{"formula": "Zr5FePt2", "sg": "Pbam", "case": "(1 0 0) face, t_film = 10.7 Å", "xc": "HSE06", "calculated bandgap energy [eV]": 0.00}
{"formula": "Pt2In3", "sg": "C2/m", "xc": "HSE06", "calculated bandgap energy [eV]": 0.00}
{"formula": "Ti3Br2Cl4", "sg": "P1", "xc": "DD-r²SCANH", "calculated bandgap energy [eV]": 1.26}
{"formula": "Al2SiSe", "sg": "I-42d", "case": "(1 1 0) face, t_film = 10.1 Å", "xc": "HSE06", "calculated bandgap energy [eV]": 1.10}